DFT results

GGA-PBEsol run on orthorhombic AuSnSb (space group Pbca) finished: near-Fermi-level density of states (DOS, window half-width ≈ 0.4 eV) = 0.306 states/eV per atom
HSE run on monoclinic Ag2Zn2TeO6 (space group C2/m), (010) surface plane, 9.2 Å thick finished: calculated electronic band gap = 2.39 eV
rev-vdW-DF2 run on Y4O2IBr3 (space group Cm) finished: average volume per atom = 26.3 A^3/atom
vdW-DF-C09 run on cubic NbCo4Ni (space group F-43m), neutral Nb antisite on the Ni site (Nb_{Ni}), supercell of 24 atoms (remark: doubtful) finished: total spin magnetic moment of the cell = 11.45 μB